monoclinic Mg2NiO3 (C2/m)
functional: r2SCAN+U
remark: without scattering by spins
lattice thermal conductivity along the a axis at 300 K from the Boltzmann transport equation with r2SCAN+U: 26.45 W/mK
b-axis lattice thermal conductivity κl at T = 300 K from Boltzmann transport theory at the r²SCAN+U level: 22.61 W/mK
κph ∥ c (300 K, BTE, r2SCAN with Hubbard U): 24.86 W/mK
phonon thermal conductivity κph in the direction where it is highest, from the Boltzmann equation with r2SCAN+U at 300 K: 27.02 W/mK
κl,avg (300 K, isotopically pure, BTE, r²SCAN+U): 25.40 W/mK

Mo3Ir (Pm-3n)
functional: G0W0@r2SCAN
hot-electron lifetime at 2 eV (G0W0): 6.6 fs
inelastic mean free path of electrons at 2 eV from one-shot GW: 2.53 nm
inelastic mean free path of electrons at 5 eV from one-shot GW: 1.1 nm
G0W0 hole lifetime at 2 eV: 7.9 fs
inelastic mean free path (IMFP) of 2 eV holes from G₀W₀: 2.4 nm

In3SbSe6 (P-1)
functional: r2SCAN+rVV10
formation energy from the elements: -0.55 eV atom⁻¹

tetragonal In2SeS2 (I4_1md)
functional: r2SCAN+rVV10
density ρ: 4.10 g/cm^3
formation energy with respect to competing phases: 70 meV/atom
cohesive energy Ec: 3.50 eV atom⁻¹

Er3Cu2Ga3 (Cmcm)
functional: anisotropic Eliashberg theory in r2SCAN
Tc (anisotropic Eliashberg, r2SCAN): 0.3 K

L12-ordered CoPt3
functional: r2SCAN+rVV10
bulk modulus K: 255 GPa

monoclinic W2N3 (Cm)
functional: r²SCAN
cell volume per atom: 10.9 Å³/atom

BaCu2GeSe4 (P3121)
functional: strained cells' levels (r2SCAN, without spin-orbit coupling)
valence-band deformation potential: 1.2 eV

HoFe2Ge2 (I4/mmm)
functional: r²SCAN
density ρ: 8.49 g/cm^3
formation energy with respect to competing phases: -32 meV/atom
density of states at the Fermi level: 0.31 per eV per atom

tetragonal Rb2GeBr2F4 (I4/mmm)
functional: HSE
calculated band gap: 4.84 eV

YAl (Pm-3m), (211) surface
functional: r²SCAN
remark: perhaps lowered by a distortion
surface formation energy: 1.15 J/m2

tetragonal LaNiBN (P4/nmm)
functional: GGA-PBEsol
electrical resistivity of a square nanowire 8 nm wide at 300 K: 30.1 μΩ-cm

cubic Be2C (Fm-3m)
functional: r²SCAN
lattice contribution to the thermal conductivity along a at 300 K (Boltzmann transport, r2SCAN functional): 108.93 W/mK
κ_lat,b (300 K, BTE, r2SCAN): 108.93 W/mK
lattice thermal conductivity along [001] at 300 K obtained by solving the BTE with r2SCAN force constants: 108.93 W/mK
phonon mean free path at 50% cumulative lattice thermal conductivity at 300 K (BTE, r2SCAN): 61.0 nm
mean κ_lat at 300 K with no phonon–isotope scattering (r2SCAN phonon BTE): 110.02 W/mK
four-phonon contribution to the total scattering rate of heat-carrying phonons at 300 K (BTE, r2SCAN): 8.0 %
observed: thermal conductivity 21 W/(m K) (cubic, 293 K)

tetragonal Ag8Al (I4/mmm)
functional: r²SCAN
density ρ: 9.65 g/cm^3
formation energy with respect to competing phases: 24 meV/atom
cohesive energy Ec: 2.96 eV atom⁻¹
density of states at the Fermi level: 0.27 per eV per atom

C15 CaNi2 (Fd-3m)
functional: r²SCAN
median-to-maximum ratio of the plasma frequencies along the three principal axes: 1
α_sol (flat surface): 39 %
T_vis (daylight, 10 nm thick film): 32 %
quasi-static Q_LSPR (−ε1/ε2) at 633 nm: 0.43
R(633 nm): 61 %
polarization contrast in reflectance at 633 nm: 0 points

tetragonal Ba2CuTeO6 (I4/mmm)
functional: r2SCAN+U
formation energy from the elements: -2.09 eV atom⁻¹

cubic AgTe2 (Pa-3)
functional: r2SCAN+rVV10
formation energy from the elements: -0.03 eV atom⁻¹

rhombohedral Ba4PtO6 (R-3c)
functional: AMSET (on r2SCAN's bands)
electron mobility in the photodiode: 2.9 cm2/V·s
hole drift mobility in the photodiode: 1.9 cm2/V·s

Zn2GaO2N (Cmc21)
functional: HSE
maximum phonon frequency ω_max at Γ (HSE06, no NAC): 729 cm-1
Raman scattering efficiency of the strongest peak in the 150–450 cm⁻¹ range (HSE06): 63.9 10⁻⁹ per cm and steradian
total Raman scattering efficiency in the 150–450 cm⁻¹ range (HSE06, LO modes excluded): 79.7 10⁻⁹ per cm and steradian
area of the dominant Raman band in the 150–450 cm⁻¹ window normalised to the whole-spectrum area, from the HSE06 hybrid functional: 48 %
HSE06 phonon frequency ω of the strongest Raman-active mode with 150 < ω < 450 cm⁻¹: 267 cm-1

CrB-type ZrAl (Cmcm)
functional: r2SCAN, for the best-conducting or the mean polarisation
remark: above a zero of ε1 at 2.79 eV that is too damped to count
lowest plasmon energy for the most conductive or the average polarisation: 16.23 eV

cubic BaPdSi (P2_13)
functional: r²SCAN
shear elastic modulus: 27 GPa
E-modulus: 71 GPa

rhombohedral Ba2PdZn (R3m)
functional: r2SCAN+rVV10
cell volume per atom: 37.1 Å³/atom

spinel ZnIn2O4 (Fd-3m)
functional: HSE
calculated band gap: 2.98 eV

monoclinic Ti5NbC3 (C2/m)
functional: GGA-PBEsol
cell volume per atom: 13.1 Å³/atom

rocksalt BaO (Fm-3m)
functional: a thermal average over PBEsol's bands (fitted to HSE06's, with spin-orbit coupling)
hole conductivity effective mass (HSE06 bands): 1.034 mₑ

monoclinic In3SbTe3 (Cm)
functional: r2SCAN+rVV10
cell volume per atom: 36.0 Å³/atom

tetragonal SnTe2 (I-42d)
functional: a calculation of effective masses (r2SCAN on HSE06+D3's structure, without spin-orbit coupling)
absolute CBM offset between spin channels: 0.00 eV
interband spacing to the next-higher band at the electron band edge: 0.19 eV
minimum VB1–VB2 splitting over states near the VBM: 0.03 eV
effective hole mass mh* along the direction of smallest mass: 0.45 mₑ
mh* along the heaviest direction: 0.50 mₑ
magnitude of the exchange splitting of the valence band edge: 0.00 eV

tetragonal RbAgO (I4/mmm)
functional: r²SCAN
formation energy from the elements: -0.86 eV atom⁻¹

tetragonal Ba4HfAs4 (P4_2/nmc)
functional: a fit to the RPA's screening (on r2SCAN's bands)
screening parameter μ: 1.16 Å⁻¹

rhombohedral Pd3Ag4 (R-3m)
functional: r²SCAN
density ρ: 11.05 g/cm^3
formation energy with respect to competing phases: 7 meV/atom
cohesive energy Ec: 3.47 eV atom⁻¹
density of states at the Fermi level: 0.42 per eV per atom

Ag3Te2 (P-421m)
functional: Boltzmann equation in r2SCAN
average frequency-normalised phonon linewidth at 300 K (Boltzmann transport, r2SCAN): 9.80 %

orthorhombic LuNb2B4 (Immm)
functional: r²SCAN
formation energy from the elements: -0.79 eV atom⁻¹